According to r²SCAN+U, GeMnO₆Ti (P4₂nm, No. 102) (remark: without LO-TO splitting) has a highest optical phonon frequency at Γ of 818 cm^-1.

According to r2SCAN meta-GGA, AgZn2GaS4 (I-42m) (remark: signs depend on the cell's orientation) has a Pockels tensor component r41 of 2.27 pm/V and a Pockels tensor component r63 of 2.18 pm/V.

According to r2SCAN meta-GGA, Au₃Lu₃Sb₄ (I4̄3d, No. 220) (at 300 K) has a lattice heat conductivity of 0.96 W/(m·K), a kL (no isotope scattering) of 1.0 W/(m·K), a lattice contribution to the thermal conductivity with 100 nm grains of 0.70 W/(m·K), a lattice component of thermal diffusivity of 0.56 mm²/s, a ρc_v of 1.72 MJ/(m³ K) and a heat-capacity-weighted mean anharmonic linewidth relative to frequency (%) of 1.9.

According to r2SCAN meta-GGA, Ba6SnNb4O18 (R-3m) (at 600 K) has a cubic anharmonicity of the forces at classical thermal amplitudes as a percentage of the harmonic term of 22, a percentage share of four-phonon interactions in the scattering of heat-conducting phonons of 16 and an off-diagonal contribution to lattice thermal conductivity in percent of 38.

At the r²SCAN+rVV10 level, 2H-S₂Ta shows a linear strain along a (%) per 1% increase in volume of 0.12 and a percent change in lattice parameter c per 1% change in volume of 0.76.

According to r²SCAN+U, AlMoO₉P₂ (P4/ncc, No. 130) has a frequency of the highest phonon mode of 1268 cm^-1, a first moment of the normalized phonon density of states of 518 cm^-1, a TD derived from the average phonon frequency of 994 K, a maximum phonon gap width Δω_max of 236 cm^-1, a zero-point energy (ZPE) of 96.4 meV atom⁻¹ and a cV(298 K) of 0.620 J/g·K.

At the r2SCAN meta-GGA level, C₃N₂Zr₅ (R3̄m, No. 166) shows a ΔSC of 0.092 meV, a London penetration depth λL of 41 nm, a coherence length of 1400 nm, a Sommerfeld constant γ including the electron-phonon factor (1 + λ) of 6.6 mJ/(K² mol of formula units), a density of states at the Fermi level for both spins of 0.20 per eV per atom and an ωp of 5.6 eV.

At the r2SCAN meta-GGA level, Na2TiO3 (C2/c) (at 300 K) shows a lattice heat conductivity of 7.6 W/(m·K), a kL (no isotope scattering) of 7.6 W/(m·K), a lattice contribution to the thermal conductivity with 100 nm grains of 5.4 W/(m·K), a lattice component of thermal diffusivity of 3.1 mm²/s, a ρc_v of 2.45 MJ/(m³ K) and a heat-capacity-weighted mean anharmonic linewidth relative to frequency (%) of 2.1.

According to r²SCAN+rVV10, Cs4Au6S5 (P31m) has a vibrational contribution to the free energy at 50 K of 22 meV atom⁻¹, a vibrational contribution to the free energy at 100 K of 12 meV atom⁻¹, a vibrational contribution to the free energy at 200 K of -20 meV atom⁻¹, a vibrational contribution to the free energy at 298 K of -64 meV atom⁻¹, a vibrational contribution to the free energy at 600 K of -241 meV atom⁻¹ and a vibrational contribution to the free energy at 1000 K of -535 meV atom⁻¹.

At the r²SCAN+rVV10 level, GeTe₄Zr (Cmc2₁, No. 36) shows an E_f of -0.60 eV per atom.

According to r2SCAN meta-GGA, SrHfGeO5 (C2/c) (at 300 K) has a lattice heat conductivity of 2.4 W/(m·K), a kL (no isotope scattering) of 2.4 W/(m·K), a lattice contribution to the thermal conductivity with 100 nm grains of 2.1 W/(m·K), a lattice component of thermal diffusivity of 1.1 mm²/s, a ρc_v of 2.28 MJ/(m³ K) and a heat-capacity-weighted mean anharmonic linewidth relative to frequency (%) of 3.4.

According to r2SCAN meta-GGA, Pd5TlP (P4/mmm) has an ωp of 3.3 eV, a square root of the mean-square Fermi velocity of 0.68 ×10⁶ m/s, an Allen–Dynes logarithmically averaged phonon energy of 13 meV, a root-mean-square phonon energy ħω_2 weighted by electron–phonon coupling of 18 meV, an Eliashberg function moment 2∫ω α²F(ω) dω of 43 meV² and a phonon energy at 50% of the integrated e-ph coupling strength λ of 12 meV.